{"formula": "perovskite CaTiO3 with Ca partly replaced by 1 Bi and 1 K in 8 formula units", "case": "unstressed, most stable arrangement identified, Pm space group, pseudo-cubic notation with a ≤ b ≤ c", "xc": "DFT (LDA)", "remark": "not checked against measurements; the perovskite cell's tilts and polarity may come from its cation order; functionals give different space groups; includes local shifts around the defects", "mean Ti polar displacement along the a axis [Å]": 0.000, "avg. Ti polar shift ∥ b [Å]": 0.057, "c component of the average Ti polar displacement [Å]": 0.154}
{"formula": "diffusion of N along the coincidence interface between Ir(111) and Ti-terminated TiN(111)", "case": "commensurate 16:13 interface supercell, rotated 13.9°, TiN strained 0.8%/0.8%", "xc": "DFT (r2SCAN)", "remark": "this method missed its lab check; an idealized interface", "Em of interstitial N along [-101] [eV]": 1.96, "Em of interstitial N along [1-21] [eV]": 1.96}
{"formula": "amorphous MgSiO3", "case": "reaction Si-O + HCl → Si-Cl + H-O of one molecule with one Si-O bond, at one 1.63 Å bond picked for a low transition state, with the attacked Si bonded to 4 O, and the leaving O to 1 Si and 2 Mg at angles of 113° and 127° to the bond, before the molecule comes", "xc": "r2SCAN+rVV10", "remark": "a learned potential made the glass", "Bader charge on the attacked Si atom [e]": 3.22, "Bader charge on the leaving O atom [e]": -1.63}
{"formula": "a-InGaO (In:Ga = 1:2)", "case": "O atom (bonded to 3 Ga; 2.59 Å from the defect) at interstitial H (charge -1; as H on metal; nearest metals Ga at 1.8 Å, In at 2.0 Å, In at 2.7 Å, Ga at 3.2 Å and In at 3.4 Å)", "xc": "LAK on r2SCAN geometries", "remark": "such values missed their lab check; a learned potential made the glass; usually not the lowest form at this charge", "¹⁷O quadrupolar coupling constant C_Q [MHz]": 4.11}
{"formula": "Al3Ru2", "sg": "I4/mmm", "case": "interstitial He (He_i) diffusion", "xc": "PBEsol on rescaled r2SCAN geometries", "remark": "not checked against measurements; reaching this path from the most stable site may cost more", "Em in the (001) plane (w/o ZPE) [eV]": 0.41, "energy barrier to diffusion parallel to the (001) plane with zero-point vibrational energy from r2SCAN [eV]": 0.37}
{"formula": "InGaZnO4 (amorphous)", "case": "In atom (neighbours O at 2.13, 2.14 and 2.32 Å; nearest metal Zn at 2.88 Å; 2.36 Å from the defect) with the most spin in its sphere at an O vacancy holding one H (charge 0; as H on metal; the missing O was bonded to 3 In and 1 Zn; nearest metals Zn at 1.8 Å, In at 2.2 Å, In at 2.4 Å, In at 2.4 Å and Ga at 3.7 Å)", "xc": "DFT (r2SCAN)", "remark": "a learned potential made the glass; it may ionize in a larger cell; this form is never the stable one in HSE06", "s-like net spin within the atom's PAW radius [electrons]": 0.192, "p spin population ρp inside the atom's PAW sphere [electrons]": 0.055, "d contribution to the atomic spin moment inside the PAW sphere [electrons]": -0.002}
{"formula": "reaction Ru(EtCp)(dmpd)* → Ru(CH3C(CH)CHC(CH2)CH3)(EtCp)* + H* on Ru(10-15) precovered with 5.9 NH per nm²", "case": "1.69 nm² cell, dmpd: 2,4-dimethylpentadienyl", "xc": "harmonic transition-state theory on optB88-vdW//rev-vdW-DF2", "remark": "the same calculation in rev-vdW-DF2 missed its lab check on clean surfaces' barriers; the layer rearranges into a higher form than its reference, and a lower one may exist; the search may have missed a lower arrangement of the layer; may be too fast, as any rise to the separated fragments isn't counted", "log10 k_fwd (s⁻¹) at 200 °C": 11.9, "log10 k_fwd (s⁻¹) at 300 °C": 12.1, "log10 k_fwd (s⁻¹) at 400 °C": 12.3, "log10(sr) at 300 °C, with sr the reactive sticking coefficient without blocking by the layer": 0.0}
{"formula": "MgO", "case": "Nb at the Mg position (Nb_Mg), charge +2, spin 1/2, about D4h symmetry, nucleus: Mg with 6 O at 2.05 to 2.15 Å, 3.04 Å from the atom with the most spin, mean of 4 alike", "xc": "DD-PBE0 on HSE06 geometries", "remark": "the isotropic part lacks core polarization", "²⁵Mg Fermi contact term a_iso [MHz]": -0.74, "anisotropic ²⁵Mg hyperfine coupling constant b (A∥ = a + 2b) [MHz]": -0.14}
{"formula": "α-Al2O3", "sg": "R-3c", "case": "Ta on Al's site, charge -1, spin 3/2, about C3 symmetry, nucleus: Ta with 6 O at 2.11 to 2.16 Å, part of the defect and with the most spin", "xc": "r2SCAN on HSE06 geometries", "remark": "transition-metal guests' couplings missed their lab check; the orbital term is left out, and may be large; the isotropic part lacks core polarization; in a test radical the isotropic part was over 25% off the all-electron value", "anisotropic hf constant b(¹⁸¹Ta) (defined by A∥ = a + 2b) [MHz]": -0.89}
{"formula": "ordered Ga0.875Al0.125As", "sg": "F-43m", "case": "I at the As position (I_As), ordered alloy, 16e site, 1Al+3Ga neighbours, mean bond 2.45 Å, I at -1.06 eV and As at -0.9 eV relative to their elemental phases, under the growth that favours the defect most", "xc": "r2SCAN with HSE06 band edges", "remark": "not checked against measurements", "formation energy in the +2 charge state with the Fermi level at the valence band maximum [eV]": 0.57, "formation energy in the 0 charge state with the Fermi level at the valence band maximum [eV]": 3.24, "ΔHf (EF = E_VBM + Eg/2) [eV]": 2.05}
{"formula": "amorphous In-Zn oxide (In:Zn = 2:1)", "case": "O atom (bonded to 3 In and 1 Zn; 2.87 Å from the defect) (the lower in shift of 2 such) at interstitial H (charge -1; as H on metal; nearest metals In at 1.8 Å, In at 2.0 Å, Zn at 2.9 Å, Zn at 3.1 Å and In at 3.4 Å)", "xc": "DFT (r2SCAN)", "remark": "not checked against measurements; a learned potential made the glass; usually not the lowest form at this charge; without the cell's charged background, about 0.2 eV higher per unit of positive charge; with the core hole its sign may differ", "initial-state O 1s core-level binding energy shift relative to the O average in the defect-free film [eV]": -0.32, "defect-induced initial-state shift in the O 1s binding energy of the same atom [eV]": -0.44}
{"formula": "organosilicate glass (SiCOH) with one methyl group to each Si (modelled as Si22C22O33H66)", "case": "one NO molecule, at one cell's lowest site, centred 2.72 Å from the nearest atom of the undisturbed glass, closest contact O to H 2.57 Å", "xc": "r2SCAN+rVV10", "remark": "not checked against measurements; the glass is a bond-switching model; the search can miss sites where the gas takes an electron or reacts", "solution energy (relative to the free gas, negative if bound) [eV]": -0.29, "zero-point correction to the dissolution energy [eV]": 0.03}
{"formula": "TaSi2", "sg": "P6_222", "case": "solute Cr atoms, rich limits from the elemental reference phases or the onset of spontaneous vacancy formation, neglecting secondary compound phases", "xc": "RPBE on r2SCAN geometries", "remark": "the same calculation in r2SCAN missed its lab check; this route is in doubt", "activation energy for Ta-vacancy-mediated diffusion at equilibrium under Ta-rich conditions, referenced to the most stable site [eV]": 8.38, "equilibrium activation energy Q for diffusion via Ta vacancies in the Si-rich limit, measured from its lowest-energy site [eV]": 6.88}
{"formula": "the gas-phase protolysis Ta(CH3O)2I3 + CH3OH → Ta(CH3O)3I2 + HI", "xc": "ωB97M-V//ωB97X-D3(BJ)", "κ_Eck at 100 °C for the highest-lying TS": 1, "κ_Eck at 200 °C for the highest-lying TS": 1, "κ_Eck at 300 °C for the highest-lying TS": 1, "κ_Eck at 400 °C for the highest-lying TS": 1}
{"formula": "rock salt GaN with Li on 8.33% of the cation sites and Zr on 16.7% of the cation sites", "case": "stress-free, one quasi-random Ga36Zr8Li4N48 cell", "xc": "DFT-PBEsol", "remark": "not checked against measurements", "a [Å]": 4.314}
{"formula": "hydroxylated hexagonal La2O3(0001) with 10.0 × 10¹⁴ OH per cm²", "case": "band of the bend of OH bonded to two La (the highest in wavenumber of 3 such; one mode per cell) at the reacting site before the step O-H* + HfCl4 → O-HfCl3* + HCl, 1.2 nm² surface cell", "xc": "rev-vdW-DF2", "remark": "not checked against measurements; one of several forms of this termination", "IR intensity per cell with the field normal to the surface [km/mol]": 1.4}
{"formula": "aqueous-phase Si–H hydrolysis of SiH(OH)2-H by H2O", "case": "associative route in pure H₂O, 3 explicit waters in addition to the reactants", "xc": "ωB97M-V/SMD//B3LYP-D4", "remark": "this method missed its lab check", "ΔG‡ at 25 °C (maximum rise in G from the reactants or any prior minimum) [kJ/mol]": 103.5, "log10 of the pseudo-first-order Eyring rate constant per bond in s⁻¹ at 25 °C in pure water": -5.3}
{"formula": "an O vacancy with added F near the interface of amorphous ZrO2 on amorphous Al2O3", "case": "0.1 Å into the amorphous Al2O3 from interface 1", "xc": "DFT (r2SCAN)", "remark": "one site in one model; not checked against measurements", "binding energy of F relative to a free F atom (positive if bound), charge state -1 before and after binding [eV]": 6.75}
{"formula": "isolated Ir adatom at an Ge-alloyed B-type step edge on Ir(111) (Ge in alternate edge sites)", "xc": "transition-state theory on RPBE with r2SCAN+rVV10's prefactor", "remark": "the same calculation in r2SCAN+rVV10 missed its lab check on barriers; the adatom is metastable, as it's lower once it enters or rearranges the surface; the added element's arrangement is assumed", "hopping rate per path for step descent at 25 °C [s⁻¹]": 110}
{"formula": "InSb (F-43m) with C on 1.56% of the Sb sites (2.3×10²⁰ cm⁻³)", "case": "periodic array of neutral dopants, at the undoped r2SCAN+rVV10 lattice, no spin-orbit coupling", "xc": "LAK on r2SCAN geometries", "remark": "the same calculation in HSE06 missed its lab check", "computed doped-minus-undoped band gap difference using the host-like band edges [eV]": -0.140}
{"formula": "gas-phase protolysis Pt(acac)2 + HN(CH3)2 → Pt(N(CH3)2)(acac) + Hacac", "case": "Hacac: acetylacetone (enol), acac: acetylacetonate", "xc": "r2SCAN-D4//ωB97X-D3(BJ)", "remark": "the same calculation in ωB97M-V missed its lab check on activation energies; the saddle lies below the separated products", "enthalpy barrier at 298 K with respect to the free reactants on the singlet potential energy surface [kJ/mol]": 91.4}
{"formula": "3C-SiC", "sg": "F-43m", "case": "Pt at the Si position (Pt_Si), 3C polytype, charge +1, spin 1/2, about C1 symmetry, nucleus: Pt with 4 C at 2.01 to 2.03 Å, part of the defect and with the most spin", "xc": "r2SCAN on HSE06 geometries", "remark": "transition-metal guests' couplings missed their lab check; the orbital term is left out, and may be large; in a test radical the isotropic part was over 25% off the all-electron value", "axial hyperfine parameter b for platinum-195 (defined by A∥ = a + 2b) [MHz]": 306}
{"formula": "Si–N bond rupture upon H3PO4 attack on the silicon nitride model compound SiF3-NHSiH3 in aqueous media", "case": "plus 6 explicit H2O, etchant conc. 1 M, proceeding associatively", "xc": "LC-ωPBE-D3(BJ)/SMD//B3LYP-D4", "remark": "this method missed its lab check; the change with temperature is unreliable; ωB97M-V's Si-N barriers are far below those from measured etch rates", "log10 of the reaction rate per bond in 1/s from the Eyring equation at 80 °C with 1 M etchant": 6.0, "log10 of the reaction rate per bond in 1/s from the Eyring equation at 160 °C with 1 M etchant": 5.6}
{"formula": "ZnF2(110) with an extra ZnF2 formula unit", "case": "reaction Zn(OCH3)* + F* + Si(CH3)3(OCH3)(g) → Zn(OCH3)2* + SiF(CH3)3(g) at the added Zn atom (originally bonded to 5 F), 1.65 nm² supercell", "xc": "RPBE//r2SCAN+rVV10", "remark": "not checked against measurements", "energy of reaction for ligand uptake [eV]": -0.16}